Simulation summary

YZrSe3 (P21/m), (010) surface, 3.8 Å film | r2SCAN+SOC | theoretical E_gap 0.29 eV
orthorhombic In₃N₈Sc₅ (Fmm2), neutral N vacancy (VN) (site 2 of 4), calculated in a cell of 32 atoms | OFR2 | theoretical max. energy gap near EF 1.221 eV | theoretical HOMO-LUMO gap 0.000 eV